DFT results

formula; functional; remark; adsorption energy difference between the foot of the step and the terrace (step minus terrace, negative if the step is favored) [eV]
lone iridium adatom at a B step on Ir(111) whose edge has silicon in every second site; RPBE; "the adatom is metastable, as it's lower once it enters or rearranges the surface; the added element's arrangement is assumed"; -1.151
single Cu adatom at an A-type step on Cu(111) with 50% Al in the edge row, at every other site; DFT-PBEsol; the added element's arrangement is assumed; -0.771